DFT results

We ran LDA on ordered Ga0.8Al0.2P (#160) and found that its calculated Eg^dir is 1.700 eV.